DFT results

the gas-phase reaction ZnMe(OtBu) → Zn(OtBu) + Me
functional: a collision-limit estimate on r2SCAN-D4//PBE0-D3(BJ)
remark: not checked against measurements
log10 of an upper bound on the high-pressure rate constant in s⁻¹ at 200 °C: -14.8
log10 of an upper bound on the high-pressure rate constant in s⁻¹ at 300 °C: -9.1
log10 of an upper bound on the high-pressure rate constant in s⁻¹ at 400 °C: -5.1

hydrogen-terminated Si(001)-2×1 surface, in-plane strain −3.0% (positive = tensile), reaction Sn (second layer) + Si (top layer) → Sn (top layer) + Si (second layer) (direct exchange between the top two layers; the two bonded atoms swap places directly, with no adatom or vacancy to help), cell cross-section 2.22 nm² parallel to the surface
functional: RPBE//r2SCAN+rVV10
remark: not checked against measurements
energy of reaction: -0.12 eV

H-covered GaN(0001)-2×2 with N adatoms, neutral Zn atom on Ga's site, 1.05 nm² cell
functional: rev-vdW-DF2//r2SCAN+rVV10
remark: r2SCAN+rVV10 missed its lab check; includes a rearrangement of the surface; the polar slab has an unscreened field
segregation energy from the fifth atomic layer to the top atomic layer (a site that bears an adatom) (negative if favourable): -0.44 eV

wurtzite-structure AlN with 16.7% of its cation sites occupied by Gd, film orientation (0001), +3% biaxial strain, Al<sub>40</sub>Gd<sub>8</sub>N<sub>48</sub> simulation cell, one quasi-random structure
functional: r2SCAN+rVV10
remark: not checked against measurements
a-axis lattice constant: 3.324 Å
c: 4.987 Å

C on O's site in a stack of orthorhombic Hf0.5Zr0.5O2 between TiN(111) electrodes with 5.6 more O per nm², 1.4 Å from the electrode's outer plane at interface 2, at a site bonded to 3 Ti + 1 Zr, 6.3×10¹³ per cm²
functional: LAK
remark: one site in one model
electron transfer to the electrode from the defect (QTAIM/Bader), number of electrons: -0.60
Bader charge of the C atom: -2.01 e

silicon dangling bond back-bonded to three silicon atoms near the interface of HfO<sub>2</sub> with Si(001), 0.7 Å into the Si from interface 2, the lower (001) face of Si against HfO2, total charge +1, reaction: Si-H → bare Si + H in a nearby bond
functional: r2SCAN + transition-state theory with a kT/h prefactor
remark: one path at one site in one model; the atom ends bonded to another, not bare; the products have a lower arrangement; a carrier stays in the bands, so the reacting atoms have another charge; the same calculation in HSE06 missed its lab check
decadic logarithm of the ZPVE-corrected rate constant of the reverse reaction in s⁻¹ at 125 °C: 6.9
decadic logarithm of the ZPVE-corrected rate constant of the reverse reaction in s⁻¹ at 400 °C: 9.6

gas-phase reaction GaMe2(NHMe) → GaHMe2 + HN=CH2
functional: transition-state theory on PBE0-D3(BJ)
remark: not checked against measurements; the saddle lies below the separated products
log10 of the high-pressure-limit rate constant in s⁻¹ at 200 °C: -5.3
log10 of the high-pressure-limit rate constant in s⁻¹ at 300 °C: -2.1
log10 of the high-pressure-limit rate constant in s⁻¹ at 400 °C: 0.1

isolated slab with 5 metal-atom layers built from bulk P21/c HfO<sub>2</sub> in the (111) orientation, clean film held at +3% biaxial lattice strain
functional: r2SCAN+rVV10
remark: not checked against measurements
CN_eff (cation layer 1 from the surface, two-face average): 5.2
CN_eff (cation layer 2 from the surface, two-face average): 6.7
CN_eff (cation layer 3 from the surface, two-face average): 6.7

the reaction Rh(hfac)(CO)2* + H* → Rh(CO)2* + Hhfac* on Rh(111), Hhfac: hexafluoroacetylacetone (enol), hfac: hexafluoroacetylacetonate
functional: optB88-vdW//rev-vdW-DF2
remark: the same calculation in rev-vdW-DF2 missed its lab check; the saddle is only one stage's, and another may be higher; DFT didn't follow the whole path
activation energy relative to the separately adsorbed reactants: 1.23 eV

clean (0001) facet of Ru, reaction HfCp(OMe)3 → C8H13HfO3* + H* (by C-H scission; HfCp(OMe)3 = (cyclopentadienyl)trimethoxohafnium) at a full inhibitor layer of bis(dimethylamino)dimethylsilane (bound by SiMe2(NMe2)2 → SiC6H17N2* + ½ H2; 1.9 per nm²), less one molecule per cell,, cell footprint 1.57 nm²
functional: r2SCAN+rVV10
remark: not checked against measurements
apparent activation energy relative to the separated reactants: -1.12 eV
barrier height measured from the adsorbed state: 0.56 eV
increase in TS energy caused by the inhibitor, relative to the uninhibited surface, each at its best site: 1.36 eV
ΔE<sub>rxn</sub> (separated reactants → adsorbed products): -1.82 eV

SiN* → N* + Si* on the Si-terminated C54-TiSi<sub>2</sub>(111) surface
functional: harmonic transition-state theory on rev-vdW-DF2
remark: this method missed its lab check on barriers; the surface itself rearranges
log10(k<sub>rev</sub>/s⁻¹) at 300 °C, per site at unit coverages: 8.0

orthorhombic N2 O1 Si2 [Cmc2<sub>1</sub>], B substituting for Si, charge 0, spin 1/2, about C1 symmetry, nucleus: O with 2 Si at 1.62 to 1.64 Å, 2.77 Å from the atom with the most spin
functional: HSE06
N<sub>p</sub>↑ − N<sub>p</sub>↓ in the atom's PAW sphere: 0.019 electrons